DFT results

Crystal; System; Method; Remark; Log10 of the uptake rate on Mo(110) over that on SiO2 (150 °C); Log10 of the uptake rate on Mo(110) over that on SiO2 (250 °C); Log10 of the uptake rate on Mo(110) over that on SiO2 (350 °C)
clean molybdenum (110) versus OH-terminated amorphous SiO2 (4.1 OH/nm²); "initial uptake of Mo(CO)6 after the inhibitor 1-hexyne (100 Pa; a full layer wherever it stays), under 10 Pa of precursor"; transition-state theory on optB88-vdW//r²SCAN+rVV10 (no better than guessing on published processes); "r2SCAN+rVV10 missed its lab check on sticking probabilities; first steps on ideal surfaces, not a film's selectivity; one patch of a glass that a learned potential made; the slab has a lower form; this approach missed its lab check on selectivity; uptake on Mo(110) may be too low"; -61.4; -50.3; -42.7